DFT results

r2SCAN+rVV10 gives trigonal BiTe (#164) a spin polarisation of the current, negative for the minority spin of 0.00 %, a root-mean-square Fermi velocity of 2.95 10⁵ m/s, a lowest plasma frequency of any direction of 0.17 eV, a plasma frequency along a of 0.39 eV, a plasma frequency along b of 0.39 eV and a plasma frequency along c of 0.17 eV. r2SCAN+rVV10 gives trigonal Zr3LiTe6 (#162) a spin polarisation of the current, negative for the minority spin of 0.00 %, a root-mean-square Fermi velocity of 4.68 10⁵ m/s, a lowest plasma frequency of any direction of 1.14 eV, a resistivity times mean free path of 34.4 10⁻¹⁶ Ω m², a resistivity times mean free path, along the best axis of 24.7 10⁻¹⁶ Ω m² and a resistivity times mean free path, along the worst axis of 160.9 10⁻¹⁶ Ω m². r2SCAN+rVV10 predicts that monoclinic Hg4K3F12 (#6) has a spin polarisation of the current, negative for the minority spin of 0.00 %, a root-mean-square Fermi velocity of 2.55 10⁵ m/s, a lowest plasma frequency of any direction of 1.48 eV, a resistivity times mean free path of 40.7 10⁻¹⁶ Ω m², a resistivity times mean free path, along the best axis of 34.2 10⁻¹⁶ Ω m² and a resistivity times mean free path, along the worst axis of 51.1 10⁻¹⁶ Ω m². DFT-r2SCAN gives monoclinic GaSr2 (#12) a spin polarisation of the current, negative for the minority spin of 0.00 %, a lowest plasma frequency of any direction of 1.66 eV, a highest plasma frequency of any direction of 2.38 eV, a resistivity times mean free path of 36.8 10⁻¹⁶ Ω m², a resistivity times mean free path, along the best axis of 31.6 10⁻¹⁶ Ω m² and a resistivity times mean free path, along the worst axis of 51.0 10⁻¹⁶ Ω m².